We ran r2SCAN+rVV10 on the reaction O-[C3H9Si]* + MoCl5 → O-MoCl4* + [C3H9Si]Cl at a full inhibitor layer of (dimethylamino)trimethylsilane (bound by SiMe3(NMe2) + H* → SiC3H9* + C2H7N; 0.7 per nm²) on methylated a-SiO2 (SiOCH model) with 2.8 Si-CH3 and 1.4 OH per nm² (1.45 nm² cell) (remark: not checked against measurements; one patch of a glass that a learned potential made; the slab may have a lower form) and found that its transition-state energy relative to the separated reactants is 1.35 eV, its energy barrier with respect to the adsorbed state is 1.90 eV, its ΔEr for forming the adsorbed products from the non-interacting reactants is -0.60 eV and its ΔE, separated reactants → separated products is -0.10 eV.
We ran HSE06-D3(BJ)//r2SCAN+rVV10 on the reaction N-H* + MoCl5 → N-MoCl4* + HCl at a full inhibitor layer of pivalic acid (bound by tBuCOOH + NH2* → C5H9O2* + NH3; 3.4 per nm²) on a-Si3N4 surface bearing 4.3 NH2 groups and 4.3 NH groups per nm² (1.16 nm² cell) (remark: not checked against measurements; from a constrained structure, not a true saddle; its edge-sharing tetrahedra may be unusually reactive; one patch of a glass that a learned potential made; the slab has a lower form) and found that its transition-state energy relative to the separated reactants is 5.05 eV and its change in transition-state energy due to the inhibitor (inhibited − uninhibited, most favorable site on each) is 6.31 eV.
When the reaction [C4H4N]* + Ru(tmm)(CO)3 → [C4H4N]Ru(tmm)(CO)2* + CO (Ru(tmm)(CO)3 = tricarbonyl(trimethylenemethane)ruthenium) at a full inhibitor layer of pyrrole (bound by pyrrole → C4H4N* + ½ H2; 3.9 per nm²), less one molecule per cell, on bare TiN(100) (1.78 nm² cell) is calculated with r2SCAN+rVV10 (remark: not checked against measurements; an unconfirmed saddle), the transition-state energy relative to the separated reactants is 0.49 eV and the energy barrier with respect to the adsorbed state is 1.66 eV.
When the reaction HfCp(NMe2)3 → Hf(C5H5)(NMe2)2* + NMe2* (HfCp(NMe2)3 = (cyclopentadienyl)tris(dimethylamido)hafnium) at a full inhibitor layer of aniline (bound by aniline → C6H6N* + ½ H2; 1.9 per nm²) on pristine Ru(0001) (1.57 nm² cell) is calculated with r2SCAN+rVV10 (remark: not checked against measurements; an unconfirmed saddle), the transition-state energy relative to the separated reactants is 1.16 eV, the energy barrier with respect to the adsorbed state is 2.32 eV and the change in transition-state energy due to the inhibitor (inhibited − uninhibited, most favorable site on each) is 3.65 eV.
When the reaction [C2H3O2]* + HfCp2Cl2 → Cl* + [C2H3O2]Hf(C5H5)2Cl* (HfCp2Cl2 = dichlorobis(cyclopentadienyl)hafnium) at a full inhibitor layer of acetic acid (bound by AcOH → C2H3O2* + ½ H2; 6.7 per nm²) on bare Cu(111) (1.48 nm² cell) is calculated with optB88-vdW//r2SCAN+rVV10 (remark: not checked against measurements; a higher saddle may lie on the way; a surface atom is drawn up, over an unknown barrier; an unconfirmed saddle), the transition-state energy relative to the separated reactants is 0.43 eV and the energy barrier with respect to the adsorbed state is 0.99 eV.
We ran rev-vdW-DF2//r2SCAN+rVV10 on the reaction HfCl4 → HfCl3* + Cl* at a full inhibitor layer of 1,2-ethanedithiol (bound by ethanedithiol → C2H4* + 2 S* + H2; 2.0 per nm²), less one molecule per cell, on bare W(110) (1.48 nm² cell) (remark: not checked against measurements; from a constrained structure, not a true saddle; the inhibitors move aside, over an unknown barrier) and found that its transition-state energy relative to the separated reactants is -1.76 eV, its energy barrier with respect to the adsorbed state is 0.19 eV and its change in transition-state energy due to the inhibitor (inhibited − uninhibited, most favorable site on each) is 0.85 eV.
When the reaction MoO2Cl2 → MoO2Cl* + Cl* at a full inhibitor layer of ethanol (bound by EtOH → C2H5O* + ½ H2; 5.9 per nm²) on pristine Mo(110) (1.54 nm² cell) is calculated with optB88-vdW//r2SCAN+rVV10 (remark: not checked against measurements; the inhibitors move aside, over an unknown barrier; the top may be a constrained point on the way into the layer), the transition-state energy relative to the separated reactants is -0.87 eV.
When the reaction [C2H3O2]* + Zr(NMe2)4 → NMe2* + [C2H3O2]Zr(NMe2)3* (Zr(NMe2)4 = tetrakis(dimethylamido)zirconium) at a full inhibitor layer of acetic acid (bound by AcOH + OH* → C2H3O2* + H2O; 4.5 per nm²), less one molecule per cell, on hydroxylated m-ZrO2(-111) with 4.5 bridging OH/nm² (1.33 nm² cell) is calculated with r2SCAN+rVV10 (remark: not checked against measurements; from a constrained structure, not a true saddle; the constraint may raise the top), the transition-state energy relative to the separated reactants is 0.04 eV and the energy barrier with respect to the adsorbed state is 1.17 eV.
When the reaction O-H* + MoO2Cl2 → O-MoO2Cl* + HCl at a full inhibitor layer of 3-hexyne (bound by hexyne + H* → C6H11*; 2.5 per nm²) on OH-terminated amorphous HfO2 (6.7 OH nm⁻²) (1.19 nm² cell) is calculated with r2SCAN+rVV10 (remark: not checked against measurements; an unconfirmed saddle; one patch of a glass that a learned potential made), the transition-state energy relative to the separated reactants is 0.26 eV, the energy barrier with respect to the adsorbed state is 0.70 eV and the change in transition-state energy due to the inhibitor (inhibited − uninhibited, most favorable site on each) is 1.37 eV.
We ran ωB97M-V//r2SCAN+rVV10 on the reaction O-H* + AlMe2(OiPr) → O-AlMe(OiPr)* + CH4 (AlMe2(OiPr) = isopropoxodimethylaluminium) at a full inhibitor layer of bis(dimethylamino)dimethylsilane (bound by SiMe2(NMe2)2 + H* → SiC4H12N* + C2H7N; 1.8 per nm²), less one molecule per cell, on OH-terminated amorphous Al2O3 (7.2 OH nm⁻²) (1.11 nm² cell) (remark: not checked against measurements; one patch of a glass that a learned potential made; the slab has a lower form) and found that its transition-state energy relative to the separated reactants is -1.83 eV, its energy barrier with respect to the adsorbed state is 0.74 eV, its change in transition-state energy due to the inhibitor (inhibited − uninhibited, most favorable site on each) is -0.10 eV, its ΔEr for forming the adsorbed products from the non-interacting reactants is -3.56 eV and its ΔE, separated reactants → separated products is -3.36 eV.
When the reaction Si-N + HBr → Si-Br + H-N of one molecule with one Si-N bond in Si2N2O glass (at one 1.87 Å bond picked for a low product, with the attacked Si bonded to 1 O and 3 N, and the leaving N to 3 Si at angles of 89° and 153° to the bond) is calculated with PBE0-D3(BJ) on r2SCAN+rVV10 geometries (remark: barely checked against measurements; a learned potential made the glass; probably about 0.2 eV too low, to judge by coupled cluster on molecules), the ΔE‡ (relative to the separated gas molecule and glass) is 1.57 eV and the Ea (from the molecule's lowest state next to the bond) is 1.33 eV.
We ran HSE06-D3(BJ)//r2SCAN+rVV10 on the reaction O-H* + MoOCl4 → O-MoOCl3* + HCl on Cu2O(100) with 5.6×10¹⁴ cm⁻² bridging OH (copper native oxide model) (1.43 nm² cell) (remark: r2SCAN+rVV10 missed its lab check on barriers; a spin crossing wasn't calculated; its electronic state is in doubt) and found that its transition-state energy relative to the separated reactants is -2.06 eV.
We ran PBE0-D3(BJ) on r2SCAN+rVV10 geometries on the reaction Ti-O + H2O → Ti-OH + H-O of one molecule with one Ti-O bond in SrTiO3 glass (at one 1.8 Å bond picked for a low transition state, with the attacked Ti bonded to 5 O, and the leaving O to 1 Ti and 3 Sr at angles of 100°, 100° and 106° to the bond) (remark: barely checked against measurements; a learned potential made the glass; other bonds change too; probably about 0.2 eV too low, to judge by coupled cluster on molecules; the search is unsure in glasses with a metal; the attacked bond doesn't fully break; a higher saddle may lie on the way) and found that its ΔE‡ (relative to the separated gas molecule and glass) is -0.64 eV.